Crystal, Symmetry, Case, Theory, Outer atoms move out from slab middle (Te) [Å]
Zr4C2TeSe, P-6m2, "(0001) surface, ending in half a plane of Te over Zr", r2SCAN, 0.03